Compound, Symmetry, Case, Method, Remark, Result
ordered Ga0.875Al0.125As, #216, "Fe(Ga) defect, site 24g of an ordered alloy, 4 As neighbours, ⟨d⟩ = 2.46 Å", DD-RSH-CAM, this method missed its lab check, highest stable charge 0.00 e; lowest stable charge -1 e
ordered Mg0.125Zn0.875Se, #216, "Al(Mg) defect, ordered phase of the alloy", DD-RSH-CAM, this method missed its lab check, highest stable charge 1 e; lowest stable charge 0.00 e
ordered GeSe0.75S0.25, #2, "Li(Ge) defect, ordered alloy, Wyckoff position 2i with 1 S and 2 Se neighbors at an average distance of 2.53 Å", r2SCAN+rVV10 with HSE06 band edges, this method missed its lab check, highest stable charge 0.00 e; lowest stable charge -1 e
zirconium silicate, #141, Cl(i) defect, r2SCAN with HSE06 band edges, a lower state may be missing; a further charge may be stable, highest stable charge 4 e
ordered In0.25Al0.75As, #215, "Ti(In) defect, ordered phase of the alloy", HSE06, this method missed its lab check, highest stable charge 1 e; lowest stable charge -1 e
ordered Mg0.5Zn0.5Se, #115, "Si(Mg) defect, ordered phase of the alloy", HSE06, -, highest stable charge 2 e; lowest stable charge 0.00 e
PZT 50/50, #160, Fe(Ti) defect, r2SCAN with HSE06 band edges, a further charge may be stable; this method missed its lab check, highest stable charge 1 e; lowest stable charge -2 e
ordered Ga0.5Al0.5Sb, #115, "Mg(Al) defect, ordered phase of the alloy", HSE06, not checked against measurements, highest stable charge 0.00 e; lowest stable charge -1 e
alpha-arsenic triselenide, -, "Ca(As) defect, occupying 4e with 3 Se neighbours at an average 2.42 Å", HSE06, a charge may not be stable; not checked against measurements, highest stable charge 3 e
2H-MoSe2, P63/mmc, Ir on Mo's site, HSE06, a further charge may be stable, highest stable charge 1 e
C-type dysprosium oxide, -, P(O) defect, DD-RSH-CAM, this method missed its lab check, highest stable charge 7 e
ordered GeSe0.25S0.75, #2, "As(S) defect, ordered compound, not a random alloy, Wyckoff site 2i, 3 × Ge at d_avg = 2.44 Å", HSE06, a charge may not be stable; not checked against measurements, highest stable charge 1 e
tetragonal barium titanate, -, Au(Ba) defect, DD-RSH-CAM, the perfect host is probably unstable at 0 K; a further charge may be stable; this method missed its lab check, highest stable charge 1 e; lowest stable charge -1 e
ordered Ga0.75Al0.25P, #215, "C(Ga) defect, ordered phase of the alloy", HSE06, a further charge may be stable; this method missed its lab check, highest stable charge 1 e; lowest stable charge -1 e
CuAu-I Ga0.5Al0.5As, -, "Rh(Al) defect, ordered phase of the alloy", DD-RSH-CAM, a charge may not be stable, highest stable charge 2 e; lowest stable charge -2 e
ordered Mg0.25Zn0.75Se, #215, "Sc(Zn) defect, ordered phase of the alloy", r2SCAN with HSE06 band edges, a further charge may be stable; this method missed its lab check, highest stable charge 1 e; lowest stable charge 0.00 e
ordered Hf0.5Zr0.5O2, #2, "K(Zr) defect, ordered phase of the alloy", DD-RSH-CAM, a further charge may be stable, highest stable charge 1 e; lowest stable charge -3 e
InAl3P4, P-43m, "Be on In's site, an ordered alloy", DD-RSH-CAM, this method missed its lab check, highest stable charge 0.00 e; lowest stable charge -1 e
ceria (CeO2), #225, Pt(i) defect, r2SCAN with HSE06 band edges, a lower state may be missing; a further charge may be stable, highest stable charge 6 e; lowest stable charge 2 e
rock-salt lead sulfide, -, Ru(Pb) defect, r2SCAN+rVV10 with HSE06 band edges, a charge may not be stable; this method missed its lab check, highest stable charge 3 e
α-arsenic telluride, #12, "vanadium substituting for arsenic, 4i lattice site, nearest-neighbour shell of 6 Te atoms, mean separation 2.87 Å", HSE06, this method missed its lab check, highest stable charge 0.00 e; lowest stable charge -1 e
luzonite-type Ga0.75Al0.25As, -, "W(Ga) defect, ordered phase of the alloy", HSE06, -, highest stable charge 1 e
2H-MoTe2, P63/mmc, Be on Mo's site, HSE06, a charge may not be stable, highest stable charge 1 e
cubic zinc sulfide, -, Zr(Zn) defect, HSE06, -, highest stable charge 2 e; lowest stable charge 0.00 e